First-principles data

Formula	Symmetry	Theory	Bulk elastic modulus [GPa]
cubic CuNi₂W	Fm-3m	EAM (force field)	164
monoclinic SnSi₂Ge₃	Cm	PBE	61